Formula; Symmetry; System; Functional; Remark; Result
RhSi; Pnma; dissolved Ti, rich limits set by the pure elements or spontaneous vacancies, ignoring other compounds; PBEsol on r²SCAN geometries; "the same calculation in r2SCAN missed its lab check; this route is in doubt"; "activation energy for Rh-vacancy-mediated diffusion at equilibrium under Rh-rich conditions, referenced to the most stable site 7.23 eV; Q (V_Rh mechanism, equilibrium, Si-rich, from the most stable site) 3.85 eV"
Si(100)-(2×1):Cl with one Cl per dimer Si atom; -; one impact of a neutral 25 eV Ne atom, normal incidence at 0 K, aimed 0.1 Å off the highest Si, the path missing an Cl 1.9 Å above the top by 0.75 Å and a top-level Si by 0.10 Å, z measured downward from the host's highest atom, negative above it; r²SCAN molecular dynamics; one trajectory, not a mean; "potential energy gained by the system at time 27.2 fs 2.48 eV; potential energy gained by the system at time 36.2 fs 7.94 eV; potential energy gained by the system at time 65 fs 9.03 eV; potential energy gained by the system at time 94.9 fs 12.75 eV; potential energy gained by the system at time 118.9 fs 15.41 eV; potential energy gained by the system at time 160.9 fs 15.14 eV"
a C dangling bond (backed by three Si, a C adatom over a second-layer C) near the interface of SiO2 on the polar faces of 4H-SiC; -; 0.5 Å into the amorphous SiO2 from interface 1, the Si face, (0001), of 4H-SiC against SiO2, total charge 0, reaction: among the atoms of C• + H2O, a step that breaks Si-C and O-H and forms C-H; LC-ωPBE + transition-state theory with a kT/h prefactor; "one path at one site in one model; a more direct path may be much lower; not checked against measurements"; "log10 of the backward rate constant in s⁻¹, including ZPE correction, at 125 °C -31.7; log10 of the backward rate constant in s⁻¹, including ZPE correction, at 400 °C -13.3"
monoclinic HfO2; P2_1/c, monoclinic; O-H pair (O_{i}–H_{i}), total magnetization (μB): 1 for q = +2, 0 for q = +1, metastable minimum for q = +1; r²SCAN; "the pair isn't bound at some charges; one charge is only metastable; such values missed their lab check"; lattice relaxation energy in charge state +1, starting from the relaxed structure of charge state +2 1.49 eV
Sr:Hf0.5Zr0.5O2 in the antipolar Pbca phase, 6.25 cation% Sr, with compensating V_O on 3.12% of O sites; -; film constrained in plane to the (111) net of the polar phase, biaxially strained by 0%, own lowest-energy orientation, alloy modeled by one Hf15Zr15Sr2O62 SQS; GGA-PBEsol; not checked against measurements; ΔE relative to the polar Pca2_1 film -18.5 meV per formula unit
a-In-Ga-O (cation ratio In:Ga = 1:5); -; "Ga atom (bonded to 5 O; 3.07 Å from the defect) at an O vacancy (charge 0; the missing O was bonded to 1 In and 2 Ga; nearest metals In at 1.8 Å, Ga at 1.8 Å, Ga at 3.0 Å, Ga at 3.1 Å and Ga at 3.5 Å)"; LAK on r²SCAN geometries; "such values missed their lab check; a learned potential made the glass"; gallium-71 quadrupolar coupling C_Q -22.5 MHz
Ga:Hf0.5Zr0.5O2 in the antipolar Pbca phase, 12.5 cation% Ga, with compensating V_O on 3.12% of O sites; -; film constrained in plane to the (111) net of the polar phase, biaxially strained by +2%, own lowest-energy orientation, alloy modeled by one Hf14Zr14Ga4O62 SQS; HSE06 on r²SCAN+rVV10 geometries; "not checked against measurements; the polar phase is strongly distorted"; ΔE relative to the polar Pca2_1 film 52.9 meV per formula unit
a-In-Ga-O (cation ratio In:Ga = 2:1); -; "O atom (bonded to 3 In and 1 Ga; 3.82 Å from the defect) at an O vacancy (charge 0; the missing O was bonded to 3 In; nearest metals In at 1.7 Å, In at 2.0 Å, In at 2.2 Å, In at 3.2 Å and In at 3.3 Å)"; r²SCAN; "such values missed their lab check; a learned potential made the glass"; "C_Q (e²qQ/h) of ¹⁷O 1.90 MHz; asymmetry parameter of the nuclear quadrupole interaction 0.75"
a single B adatom on Ag(100); -; -; transition-state theory on r²SCAN+rVV10; "this method missed its lab check on barriers; the saddle lies beneath the surface; the prefactor is assumed, and may be tenfold off"; "rate constant k_hop(25 °C) per path, easiest direction 3.4e-05 s⁻¹; rate constant k_hop(100 °C) per path, easiest direction 0.13 s⁻¹; rate constant k_hop(250 °C) per path, easiest direction 1600 s⁻¹; rate constant k_hop(400 °C) per path, easiest direction 320000 s⁻¹"
reaction Ti(N(CH3)2)2Cl2* → Ti(CH3NCH2)(N(CH3)2)Cl2* + H* on Al-terminated Al3Ti(110) precovered with 7.1 CH3 per nm²; -; lateral cell area: 1.4 nm²; rev-vdW-DF2; "the layer has a lower arrangement that the search missed; the program warned about an electronic state; the search may have missed a lower arrangement of the layer; the layer is metastable"; "transition-state C–H bond length for the bond being broken 1.97 Å; transition-state imaginary-mode wavenumber with immobile slab atoms, sign dropped 166 cm⁻¹; ZPE correction to the forward barrier -0.16 eV"
amorphous In-Zn oxide (In:Zn = 1:1); -; O atom (bonded to 2 In and 2 Zn at 2.04 to 2.21 Å), defect-free, quenched sample 7; r²SCAN; "such values missed their lab check; a learned potential made the glass"; "C_Q (e²qQ/h) of ¹⁷O -3.46 MHz; asymmetry parameter of the nuclear quadrupole interaction 0.44"
hydrogenated amorphous silicon, with 10% H (modelled as H12Si108); -; reaction Si-Si + HBr → Si-Br + H-Si of one molecule with one Si-Si bond, at one 2.33 Å bond picked for a low transition state, with the attacked Si bonded to 4 Si, and the leaving Si to 4 Si at angles of 89°, 111° and 134° to the bond, in the product; r²SCAN+rVV10; "a learned potential made the glass; other bonds change too; the attacked bond doesn't fully break"; "distance d between the Si at the site of attack and the leaving Si 2.82 Å; separation between the Si under attack and the incoming molecule's Br 2.46 Å; d(Br_molecule–H_transferred) 2.66 Å; Si(leaving)–H(transferred) distance 1.55 Å"
amorphous In-Ga oxide (In:Ga = 1:1); -; "O atom (bonded to 3 In and 1 Ga; 2.33 Å from the defect) at an O vacancy holding one H (charge -1; as H on metal; the missing O was bonded to 3 In and 1 Ga; nearest metals Ga at 1.7 Å, In at 2.0 Å, In at 2.4 Å, In at 2.7 Å and In at 2.9 Å)"; r²SCAN; "not checked against measurements; a learned potential made the glass; the structure isn't a minimum in HSE06; it may ionize in a larger cell; metals trap two of the electrons, and in HSE06 such forms are almost never as stable as charge +1; without the cell's charged background, about 0.2 eV higher per unit of positive charge; with the core hole its sign may differ"; "initial-state O 1s core-level binding energy shift relative to the O average in the defect-free film 0.50 eV; initial-state ΔBE(O 1s) vs. the same atom without the defect 0.01 eV"
polar tetragonal (P4mm) PbZr0.5Ti0.5O3(001) slab between the (001) faces of two short-circuited copper electrodes; -; 16 cation planes thick, ending in (Zr,Ti)O2 below and PbO above, ordered alloy, fcc Cu strained to fit the film, single domain, polarized away from the top interface; r²SCAN+rVV10; "not checked against measurements; an interface reacted"; normal component of the electric field within the film (negative if directed against the polarisation) -1.9 MV/cm
alpha-GaN; -; Mn-B pair (Mn_{Ga}–B_{Ga}), charge +1, C1 symmetry, local vibrational mode: the 9th highest of 10, in a phonon gap; r²SCAN; -; "fraction of the mode's kinetic energy on an N atom 1.67 Å from the defect's B (larger fraction of 2 such atoms) 0.35; KE(defect B)/KE(mode) 0.19; proportion of the vibrational mode's kinetic energy carried by an N neighbour 1.67 Å away from the B of the defect (lesser share of 2 such neighbours) 0.10; fraction of the mode's kinetic energy on an N atom 1.65 Å from the defect's B (larger fraction of 2 such atoms) 0.09; proportion of the vibrational mode's kinetic energy carried by an N neighbour 1.65 Å away from the B of the defect (lesser share of 2 such neighbours) 0.06"
indium interstitial near the heterointerface of an amorphous HfO2 film on amorphous InGaZn4O7; -; 0.4 Å from interface 1 in a-HfO2, bonded to 4 O for q = +3 and to 3 O for q = +1; HISS; "one site in one model; a metastable level in HSE06; includes a wider rearrangement of the stack; the defect moves or rebonds away from this site; not converged with the cell's size; the same calculation in HSE06 missed its lab check"; Et − Ev (+2/+1), a-InGaZn4O7 3.11 eV